At the PBEsol+SOC level, PbSnBeSe3 in I4mm shows a density of states within about 0.2 eV of the Fermi level of 0.101 states/eV per atom.
According to revTPSS, tetragonal Mg$_4$LaAl$_3$ in P4/mmm (-2% equibiaxial strain in (100)) has a density of states within about 0.2 eV of the Fermi level of 0.366 states/eV per atom.
According to HSE06+D3, monoclinic KSbI$_4$ in C2/m (-0.75% equibiaxial strain in (100)) has a calculated smallest direct gap of 2.285 eV, an energy relative to the unstrained cell of 0.228 meV/atom and a mean in-plane stress, positive in tension of -0.170 GPa.
According to PET-OMat-S (machine-learned potential), NbW2Al in I41/amd has a volume of 16.4 Å³ per atom.
At the SevenNet-0 (machine-learned potential) level, tetragonal Co$_3$Al$_4$ in I4/mmm (+0.75% equibiaxial strain in (001)) shows a volume of 12.7 Å³ per atom.
At the r²SCAN level, rhombohedral Al$_7$PAs$_2$Sb$_4$ in R3m shows a calculated smallest direct gap of 0.749 eV.
At the r²SCAN level, cubic MnNbZn$_4$ in F$\bar{4}$3m (lattice fixed to that of TiNbZn$_4$) shows a density of states within about 0.2 eV of the Fermi level of 0.379 states/eV per atom, a spin polarisation near the Fermi level of 39.46 % and a largest spin moment on one atom of 3.612 μB.
At the r²SCAN level, cubic ZrMo$_3$ in Fm$\bar{3}$m shows a density of states within about 0.2 eV of the Fermi level of 0.787 states/eV per atom, a mean Fermi velocity of 6.244 10⁵ m/s, a shear modulus (Hill average) of 63.16 GPa, a Young's modulus (Hill average) of 172.5 GPa, an elastic constant C11 of 356.6 GPa and an elastic constant C12 of 141.9 GPa.
According to GGA-PBEsol, trigonal Hf$_3$Ta$_2$CrN$_6$ in P3m1 has a density of states within about 0.4 eV of the Fermi level of 0.352 states/eV per atom, a spin polarisation near the Fermi level of 19.84 % and a largest spin moment on one atom of 2.033 μB.
At the GFN1-xTB (tight binding) level, tetragonal SiSn in I$\bar{4}$ (+1.6% equibiaxial strain in (001)) shows an energy relative to the unstrained cell of 2.884 meV/atom and a mean in-plane stress, positive in tension of 1.101 GPa.
According to HSE, HfTa2Se4 in C2/m has a calculated band gap of 0.00 eV.
According to GGA-PBEsol, cubic LiAlC$_4$N$_4$ in P$\bar{4}$3m has a lowest optical phonon at the zone centre (negative if imaginary) of 55.94 cm⁻¹, a mean electronic relative permittivity of 2.005, a long-wavelength refractive index (mean over directions) of 1.416 and a birefringence (extraordinary less ordinary index) of 0.000.
According to r²SCAN, monoclinic CoIrGe$_2$ in P2$_1$ (+0.8% strain applied along the [001] axis) has a longest distance from Co to its first shell of neighbours of 3.003 Å and a mean transverse strain of -0.367 %.
According to GGA-PBEsol, InAlO3 in R3c (remark: without LO-TO splitting) has a highest zone-center phonon of 675 cm⁻¹.
At the OFR2 level, hexagonal PbTe in P6$_3$mc (remark: doubtful: the gap is so narrow that the bands may be crossed or inverted) shows a calculated smallest direct gap of 0.105 eV. As measured, PbTe (rocksalt, Fm-3m) has a smallest direct gap of 0.32 eV (300 K).
At the HSE level, Mn6NiBi2 in P-62m (remark: doubtful) shows a magnetic moment of 0.05 μB per atom.
According to r²SCAN, tetragonal SrMoPO$_2$ in P4/mmm (at 8 GPa) has a volume of 14.9 Å³ per atom.
According to HSE, LiGaGeO4 in I-4 has a calculated smallest direct gap of 5.239 eV.
At the LDA level, trigonal Cu$_2$TiN$_2$ in P$\bar{3}$m1 shows an elastic constant C33 of 252.5 GPa, an elastic constant C44 of 98.50 GPa, a Poisson's ratio (Hill average) of 0.294, a longitudinal speed of sound in a polycrystal of 7.131 km/s, a transverse speed of sound in a polycrystal of 3.852 km/s and an elastic Debye temperature of 600.4 K.
According to GW (G0W0@HSE06), monoclinic SrTi$_3$O$_7$ in P2$_1$/m has a calculated band gap of 4.73 eV.
At the BEEF-vdW level, monoclinic Cu$_2$MgCl$_4$ in C2 shows a volume of 24.0 Å³ per atom.
According to r²SCAN, BaRhO3 in P63/mmc has a lattice constant a of 5.758 Å, a lattice constant c of 4.982 Å, a density of 6.692 g/cm³ and a mean distance to the nearest neighbour of 2.182 Å.
According to PBEsol+DMFT, monoclinic CrAg$_5$ in C2/m has a largest lasting moment of a d shell in the paramagnet of 4.598 μB and a largest instantaneous moment of a d shell of 4.644 μB.
At the LDA level, orthorhombic PtPdHgIn in Pmmm shows a calculated band gap of 0.00 eV.
According to GGA-PBEsol, Ti2Te in P63/mmc has a volume of 19.4 Å³ per atom.
According to HSE06+D3, HfZrSn2S8 in P2/m (+4.5% shear strain between [100] and [010]) has a mean distance to the nearest neighbour of 2.514 Å, a shortest distance from S to its first shell of neighbours of 2.505 Å and a longest distance from S to its first shell of neighbours of 2.607 Å.
According to r²SCAN, monoclinic Lu$_2$Si$_2$O$_7$ in C2/m (strained +3.38% in shear between [001] and [010]) has a hole mass (harmonic mean over directions) of 2.661 m_e, an energy relative to the unstrained cell of 3.534 meV/atom and a shear stress of 2.673 GPa.
At the PET-OMAD-S (machine-learned potential) level, monoclinic TiMo$_2$Si$_3$Ge$_3$ in C2 (+1.2% strain applied along the [010] axis) shows a volume of 14.3 Å³ per atom.
According to LDA, hexagonal K$_2$Cu in P6/mmm has an elastic constant C44 of 2.18 GPa.
At the MACE-MPA-0 (machine-learned potential) level, orthorhombic ScGe$_3$ in Cmcm shows a formation energy of -0.40 eV per atom.
At the r²SCAN level, Co4Ni5 in I4/mmm shows a density of states within about 0.2 eV of the Fermi level of 0.889 states/eV per atom, a spin polarisation near the Fermi level of -69.77 % and a largest spin moment on one atom of 1.904 μB.
According to GGA-PBEsol, rhombohedral IrAgNi$_2$Al$_4$ in R$\bar{3}$m has a bulk modulus of 169 GPa.